We ran DFT-r2SCAN on CsBi (P21/c) and found that its harmonic mean of the directional hole effective masses is 0.625 m_e.

We ran DFT-PBE on ordered Hf0.5Zr0.5Se2 (Pmmn, #59) and found that its harmonic mean of the directional hole effective masses is 0.266 m_e.

When bismuth aluminum oxide (BiAl3O6) (Pm, #6) is calculated with DFT-PBE (remark: doubtful: the gap is so narrow that the bands may be inverted), the harmonic mean of the directional hole effective masses is 3.255 m_e.

When LaNaPI (P4/mmm, #123) is calculated with DFT-PBEsol (remark: doubtful: the gap is so narrow that the bands may be inverted), the harmonic mean of the directional hole effective masses is 0.202 m_e.

When hafnium zirconium sulfide (Hf2ZrS6) (R-3, #148) is calculated with DFT-PBE, the harmonic mean of the directional hole effective masses is 0.664 m_e.

We ran DFT-PBE on lanthanum scandium aluminum oxide (LaScAl2O6) (R32, #155) and found that its harmonic mean of the directional hole effective masses is 1.008 m_e.

When BiSi2NbO8 (I-4m2) is calculated with DFT-r2SCAN, the harmonic mean of the directional hole effective masses is 0.589 m_e.

We ran DFT-PBE on yttrium bismuth iron oxide (YBi2FeO6) (R3, #146) and found that its harmonic mean of the directional hole effective masses is 3.295 m_e and its largest local magnetic moment (spin contribution) is 3.955 μ_B.

We ran PBE+D3(BJ) on ordered MgSn0.5Ge0.5O3 (R3, #146) and found that its harmonic mean of the directional hole effective masses is 2.124 m_e.

We ran DFT-PBEsol on SnOS (P2_13, #198) (remark: doubtful: the gap is so narrow that the bands may be inverted) and found that its harmonic mean of the directional hole effective masses is 1.372 m_e.

We ran DFT-PBEsol on tetragonal NaNbO3 (P4/mbm) (remark: doubtful) and found that its harmonic mean of the directional hole effective masses is 1.610 m_e.

When lead lanthanum zirconium oxide (PbLa2ZrO6) (P2_1/c, #14) is calculated with DFT (LDA), the harmonic mean of the directional hole effective masses is 1.677 m_e.

We ran DFT-PBEsol on ordered BaZr0.5Ti0.5O3 (Pmm2, #25) (+1.6% uniaxial strain along [100]) (remark: doubtful) and found that its harmonic mean of the directional hole effective masses is 1.211 m_e.

When indium aluminum oxide (InAlO3) (P6_3/mmc, #194) (+1.5% biaxial strain in the (0001) plane, other dimensions held) is calculated with DFT-PBEsol, the harmonic mean of the directional hole effective masses is 1.423 m_e, the E_strained − E_unstrained is 6.322 meV atom⁻¹ and the ⟨σ_∥⟩ (tension positive) is 6.303 GPa.

When ordered CuCl0.5I0.5 (P3m1, #156) is calculated with PBE+D3(BJ), the harmonic mean of the directional hole effective masses is 0.491 m_e.

When ordered AlP0.75As0.25 (Amm2, #38) is calculated with DFT (LDA), the harmonic mean of the directional hole effective masses is 0.307 m_e, the VRH shear modulus G is 45.40 GPa and the Hill Young's modulus E_H is 115.8 GPa.

When NaAg3I4 (P-43m) (+1.5% biaxial strain in the (001) plane) is calculated with GFN1-xTB (tight binding), the harmonic mean of the directional hole effective masses is 0.768 m_e, the E_strained − E_unstrained is 1.220 meV atom⁻¹ and the ⟨σ_∥⟩ (tension positive) is 0.341 GPa.

When a free-standing 2D crystal of antimony trisulfide (Sb2S3) is calculated with DFT (LDA), the harmonic mean of the directional hole effective masses is 2.112 m_e.

When barium hafnium titanium oxide (Ba3HfTi2O9) (P4mm, #99) is calculated with LAK, the harmonic mean of the directional hole effective masses is 1.242 m_e.

When lutetium indium gallium oxide (LuInGa2O6) (R3, #146) (-0.8% biaxial strain in the (0001) plane) is calculated with DFT-PBEsol (remark: doubtful), the harmonic mean of the directional hole effective masses is 2.463 m_e.

When sodium plumbite (Na2PbO2) (P2_12_12_1, #19) is calculated with DFT-PBEsol, the harmonic mean of the directional hole effective masses is 1.048 m_e, the VRH shear modulus G is 20.81 GPa, the Hill Young's modulus E_H is 50.33 GPa, the Poisson's ratio (Voigt–Reuss–Hill average) is 0.209 and the speed of sound (longitudinal, polycrystalline) is 3.157 km s⁻¹.

When Cu2InGaO4 (P-3m1) is calculated with r2SCAN+rVV10 (remark: doubtful), the harmonic mean of the directional hole effective masses is 3.211 m_e.

When potassium silver aluminum chloride (K2AgAlCl6) (Fm-3m, #225) (+1.6% biaxial strain in the (001) plane, other dimensions held) is calculated with DFT (LDA) (remark: doubtful), the harmonic mean of the directional hole effective masses is 1.030 m_e.

When CSi2O6 (C222, #21) is calculated with revPBE (remark: doubtful), the harmonic mean of the directional hole effective masses is 2.512 m_e.